{"formula": "filled skutterudite LaOs4Sb12", "case": "r²SCAN geometry", "xc": "r2SCAN with spin–orbit coupling + Boltzmann transport with a constant mean free path", "remark": "not checked against measurements", "transverse orbital magnetoresistance Δρ/ρ (averaged over three axes, with field times mean free path at 100 T nm) [%]": 1.7, "transverse orbital magnetoresistance Δρ/ρ (averaged over three axes, with field times mean free path at 1000 T nm) [%]": 47, "longitudinal orbital magnetoresistance Δρ/ρ (averaged over three axes, with field times mean free path at 100 T nm) [%]": 0.76, "longitudinal orbital magnetoresistance Δρ/ρ (averaged over three axes, with field times mean free path at 1000 T nm) [%]": 20}
{"formula": "Sr2Bi3", "sg": "Pnna, orthorhombic", "case": "r2SCAN-relaxed structure, c < b < a", "xc": "PBEsol + Boltzmann transport with a constant mean free path", "remark": "not checked against measurements; without dispersion, so weakly bound layers or chains may lie too far apart", "transverse orbital magnetoresistance Δρ/ρ (averaged over three axes, with field times mean free path at 100 T nm) [%]": 3.4, "transverse orbital magnetoresistance Δρ/ρ (averaged over three axes, with field times mean free path at 1000 T nm) [%]": 130, "longitudinal orbital magnetoresistance Δρ/ρ (averaged over three axes, with field times mean free path at 100 T nm) [%]": 0.90, "longitudinal orbital magnetoresistance Δρ/ρ (averaged over three axes, with field times mean free path at 1000 T nm) [%]": 8.3}
{"formula": "Lu6MoSb2", "sg": "P-62m", "case": "r2SCAN structure", "xc": "LAK + Boltzmann transport with a constant mean free path", "remark": "not checked against measurements; without dispersion, so weakly bound layers or chains may lie too far apart", "transverse orbital magnetoresistance Δρ/ρ (averaged over three axes, with field times mean free path at 100 T nm) [%]": 4.2, "transverse orbital magnetoresistance Δρ/ρ (averaged over three axes, with field times mean free path at 1000 T nm) [%]": 170, "longitudinal orbital magnetoresistance Δρ/ρ (averaged over three axes, with field times mean free path at 100 T nm) [%]": 1.6, "longitudinal orbital magnetoresistance Δρ/ρ (averaged over three axes, with field times mean free path at 1000 T nm) [%]": 27}
{"formula": "LaCuSi", "sg": "P63/mmc, hexagonal", "case": "r²SCAN geometry", "xc": "HSE06 + Boltzmann transport with a constant mean free path", "remark": "not checked against measurements", "transverse orbital magnetoresistance Δρ/ρ (averaged over three axes, with field times mean free path at 100 T nm) [%]": 1.8, "transverse orbital magnetoresistance Δρ/ρ (averaged over three axes, with field times mean free path at 1000 T nm) [%]": 73, "longitudinal orbital magnetoresistance Δρ/ρ (averaged over three axes, with field times mean free path at 100 T nm) [%]": 0.38, "longitudinal orbital magnetoresistance Δρ/ρ (averaged over three axes, with field times mean free path at 1000 T nm) [%]": 6.5}
{"formula": "Lu5In3", "sg": "P63/mcm, hexagonal", "case": "r²SCAN geometry", "xc": "PBEsol + Boltzmann transport with a constant mean free path", "remark": "not checked against measurements; a lower, magnetic state may exist", "transverse orbital magnetoresistance Δρ/ρ (averaged over three axes, with field times mean free path at 100 T nm) [%]": 4.4, "transverse orbital magnetoresistance Δρ/ρ (averaged over three axes, with field times mean free path at 1000 T nm) [%]": 100, "longitudinal orbital magnetoresistance Δρ/ρ (averaged over three axes, with field times mean free path at 100 T nm) [%]": 1.8, "longitudinal orbital magnetoresistance Δρ/ρ (averaged over three axes, with field times mean free path at 1000 T nm) [%]": 27}
{"formula": "NiAs-type CuSn", "case": "r²SCAN geometry", "xc": "PBEsol + Boltzmann transport with a constant mean free path", "remark": "not checked against measurements", "transverse orbital magnetoresistance Δρ/ρ (averaged over three axes, with field times mean free path at 100 T nm) [%]": 1.1, "transverse orbital magnetoresistance Δρ/ρ (averaged over three axes, with field times mean free path at 1000 T nm) [%]": 31, "longitudinal orbital magnetoresistance Δρ/ρ (averaged over three axes, with field times mean free path at 100 T nm) [%]": 0.62, "longitudinal orbital magnetoresistance Δρ/ρ (averaged over three axes, with field times mean free path at 1000 T nm) [%]": 15}
{"formula": "Cr3Si-type Zr3Hg", "case": "r²SCAN geometry", "xc": "HSE06 + Boltzmann transport with a constant mean free path", "remark": "not checked against measurements", "transverse orbital magnetoresistance Δρ/ρ (averaged over three axes, with field times mean free path at 100 T nm) [%]": 2.2, "transverse orbital magnetoresistance Δρ/ρ (averaged over three axes, with field times mean free path at 1000 T nm) [%]": 40, "longitudinal orbital magnetoresistance Δρ/ρ (averaged over three axes, with field times mean free path at 100 T nm) [%]": 1.5, "longitudinal orbital magnetoresistance Δρ/ρ (averaged over three axes, with field times mean free path at 1000 T nm) [%]": 20}
{"formula": "Ba", "sg": "Im-3m, cubic", "case": "r²SCAN geometry", "xc": "r2SCAN + Boltzmann transport with a constant mean free path", "remark": "not checked against measurements; the structure isn't fully relaxed", "transverse orbital magnetoresistance Δρ/ρ (averaged over three axes, with field times mean free path at 100 T nm) [%]": 0.55, "transverse orbital magnetoresistance Δρ/ρ (averaged over three axes, with field times mean free path at 1000 T nm) [%]": 30, "longitudinal orbital magnetoresistance Δρ/ρ (averaged over three axes, with field times mean free path at 100 T nm) [%]": 0.37, "longitudinal orbital magnetoresistance Δρ/ρ (averaged over three axes, with field times mean free path at 1000 T nm) [%]": 17}
{"formula": "CuBe2", "sg": "Fd-3m, cubic", "case": "r²SCAN geometry", "xc": "HSE06 + Boltzmann transport with a constant mean free path", "remark": "not checked against measurements", "transverse orbital magnetoresistance Δρ/ρ (averaged over three axes, with field times mean free path at 100 T nm) [%]": 1.4, "transverse orbital magnetoresistance Δρ/ρ (averaged over three axes, with field times mean free path at 1000 T nm) [%]": 39, "longitudinal orbital magnetoresistance Δρ/ρ (averaged over three axes, with field times mean free path at 100 T nm) [%]": 0.65, "longitudinal orbital magnetoresistance Δρ/ρ (averaged over three axes, with field times mean free path at 1000 T nm) [%]": 11}
{"formula": "LuPdIn", "sg": "P-62m, hexagonal", "case": "r²SCAN geometry", "xc": "LAK + Boltzmann transport with a constant mean free path", "remark": "not checked against measurements", "transverse orbital magnetoresistance Δρ/ρ (averaged over three axes, with field times mean free path at 100 T nm) [%]": 2.3, "transverse orbital magnetoresistance Δρ/ρ (averaged over three axes, with field times mean free path at 1000 T nm) [%]": 51, "longitudinal orbital magnetoresistance Δρ/ρ (averaged over three axes, with field times mean free path at 100 T nm) [%]": 0.89, "longitudinal orbital magnetoresistance Δρ/ρ (averaged over three axes, with field times mean free path at 1000 T nm) [%]": 14}
{"formula": "Pd5CdSe", "sg": "P4/mmm, tetragonal", "case": "r²SCAN geometry", "xc": "PBEsol + Boltzmann transport with a constant mean free path", "remark": "not checked against measurements", "transverse orbital magnetoresistance Δρ/ρ (averaged over three axes, with field times mean free path at 100 T nm) [%]": 2.2, "transverse orbital magnetoresistance Δρ/ρ (averaged over three axes, with field times mean free path at 1000 T nm) [%]": 52, "longitudinal orbital magnetoresistance Δρ/ρ (averaged over three axes, with field times mean free path at 100 T nm) [%]": 0.66, "longitudinal orbital magnetoresistance Δρ/ρ (averaged over three axes, with field times mean free path at 1000 T nm) [%]": 16}
{"formula": "ScNiSn", "sg": "Pnma", "case": "r2SCAN structure, axes b < a < c", "xc": "r2SCAN + Boltzmann transport with a constant mean free path", "remark": "not checked against measurements", "transverse orbital magnetoresistance Δρ/ρ (averaged over three axes, with field times mean free path at 100 T nm) [%]": 1.9, "transverse orbital magnetoresistance Δρ/ρ (averaged over three axes, with field times mean free path at 1000 T nm) [%]": 39, "longitudinal orbital magnetoresistance Δρ/ρ (averaged over three axes, with field times mean free path at 100 T nm) [%]": 1.0, "longitudinal orbital magnetoresistance Δρ/ρ (averaged over three axes, with field times mean free path at 1000 T nm) [%]": 19}